DFT results

La2Te3 (Fddd) by PET-OMat-S (machine-learned potential) → wavenumber of the lowest-lying optical phonon at the Brillouin zone centre (negative if imaginary) 23.31 1/cm
NaBaCdP (P4/nmm) by r²SCAN → wavenumber of the lowest-lying optical phonon at the Brillouin zone centre (negative if imaginary) 24.73 1/cm
SiH8 (I-4m2), under an applied pressure of 0.5 GPa by r2SCAN+D3(BJ) → wavenumber of the lowest-lying optical phonon at the Brillouin zone centre (negative if imaginary) 62.96 1/cm
NaAg2ScCl6 (R3) by MACE-MPA-0 (machine-learned potential) → wavenumber of the lowest-lying optical phonon at the Brillouin zone centre (negative if imaginary) 19.38 1/cm
Y2HfIr3 (P4/mmm) by PBEsol → wavenumber of the lowest-lying optical phonon at the Brillouin zone centre (negative if imaginary) 56.45 1/cm
indium arsenate (C2221) by PBEsol (remark: doubtful: it relaxed to a cell whose proportions differ from the given one's by over 8%) → wavenumber of the lowest-lying optical phonon at the Brillouin zone centre (negative if imaginary) 50.88 1/cm, one-third of the trace of the high-frequency dielectric tensor 3.479, directionally averaged long-wavelength refractive index 1.865
W6AgSe8 (R-3) by PET-OMat-S (machine-learned potential) → wavenumber of the lowest-lying optical phonon at the Brillouin zone centre (negative if imaginary) 26.97 1/cm
Mn3Cu2IrSi6 (C2/m) by SevenNet-0 (machine-learned potential) → wavenumber of the lowest-lying optical phonon at the Brillouin zone centre (negative if imaginary) 43.35 1/cm
Fe4N3 (I4/mmm) by SevenNet-l3i5 (machine-learned potential) → wavenumber of the lowest-lying optical phonon at the Brillouin zone centre (negative if imaginary) -108.7 1/cm
C8H20AsLiO4 (C2/c), under an applied pressure of 3 GPa by rVV10 → wavenumber of the lowest-lying optical phonon at the Brillouin zone centre (negative if imaginary) 44.46 1/cm
HfZr2SnTe8 (P2/m) by rVV10 → wavenumber of the lowest-lying optical phonon at the Brillouin zone centre (negative if imaginary) 19.65 1/cm
RuPd4PtSi3 (Amm2) by r²SCAN → wavenumber of the lowest-lying optical phonon at the Brillouin zone centre (negative if imaginary) 65.89 1/cm